r²SCAN on HSE06 geometries run on α-quartz silica [P3_221, no. 154], B(Si)-Mg(Si) pair, charge -2, spin 1/2, about C1 symmetry, nucleus: O with 1 B at 1.46 Å and 1 Si at 1.59 Å, 2.31 Å from the atom with the most spin finished: quadrupole coupling eQVzz/h of ¹⁷O = -5.50 MHz, net spin on the atom (in its Voronoi cell) = 0.065 electrons